First-principles data

HSE06 gives ordered TiTa0.5Nb0.5O4 in Cm (remark: doubtful: the run may have ended in a false, metastable or unconverged electronic or spin state) a DOS near EF (about ±0.4 eV) of 0.181 states/eV per atom.
MVS predicts that Mo3PtSe4Te4 in R3m has a DOS near EF (about ±0.4 eV) of 0.301 states/eV per atom.
r2SCAN gives a neutral vacancy on the C sublattice (VC) (next to 3 Mo and 3 Ta) in ordered TaW0.5Mo0.5C2 in P3m1 (supercell of 32 atoms) a DOS near EF (about ±0.4 eV) of 0.387 states/eV per atom.
HSE06 predicts that RhPtNi2Ge2 in P4mm has a DOS near EF (about ±0.4 eV) of 0.309 states/eV per atom.
GAM gives Mo substituting for Al (next to 8 Al and 3 Mn) in γ2-Mn5Al8 in R3m (1 in 16) a DOS near EF (about ±0.4 eV) of 0.558 states/eV per atom, a spin polarization near EF of -28.40 %, a net μ_spin per cell of 31.12 Bohr magnetons and a maximum atom-resolved spin moment of 3.329 Bohr magnetons.
vdW-DF-cx gives an Ag atom occupying an Au lattice site (AgAu) in CrMn2AuN in P2 (on 1 of 6 sublattice sites) a DOS near EF (about ±0.4 eV) of 0.833 states/eV per atom, a net μ_spin per cell of 0.045 Bohr magnetons and a maximum atom-resolved spin moment of 2.905 Bohr magnetons.
HSE06 predicts that Ga substituting for B in YbB2 in P6/mmm (1 in 36) (remark: doubtful) has a DOS near EF (about ±0.4 eV) of 0.461 states/eV per atom.
r2SCAN gives neutral C in an interstitial position (C_i) in Co2PtCu5 in Cmmm (supercell of 32 atoms) a DOS near EF (about ±0.4 eV) of 0.479 states/eV per atom, a spin polarization near EF of -38.60 %, a net μ_spin per cell of 13.99 Bohr magnetons and a maximum atom-resolved spin moment of 1.950 Bohr magnetons.